crystal; symmetry; system; functional; remark; ΔE_sub [eV]
Al₆C₃N₂; R3̄m; substitutional S impurity at the N site, 1 in every 6 substituted; PBEsol; doubtful: it includes the strain energy of another functional's geometry; 1.6